First-principles data

Formula  Symmetry  Method  Interband onset [eV]  Sunlight absorbed by an opaque piece [%]  Daylight through a 10 nm film [%]  Width of hyperbolic range [eV]  Mean interband ε2 from 800 to 2500 nm
SrMg₅Si₃  Cmcm, #63  r2SCAN meta-GGA  0.88  50  14  0.00  3.4